{"compound": "m-HfO2", "system": "titanium replacing hafnium neighboring silicon replacing hafnium (Ti_Hf–Si_Hf), charge +1, spin 1/2, about C1 symmetry, nucleus: Ti with 6 O at 1.81 to 2.28 Å, part of the defect, 3.16 Å from the atom with the most spin", "method": "r2SCAN on HSE06 geometries", "remark": "a lower, rearranged state exists", "atomic spin population (Voronoi partitioning) [electrons]": 0.000}
{"compound": "4H-CSi", "system": "osmium replacing silicon (Os_Si), 4H polytype, charge +1, spin 1/2, on the quasi-cubic site of Si, about Cs symmetry, nucleus: Si with 4 C at 1.87 to 1.91 Å, 3.09 Å from the atom with the most spin, mean of 2 alike", "method": "r2SCAN on HSE06 geometries", "atomic spin population (Voronoi partitioning) [electrons]": 0.019}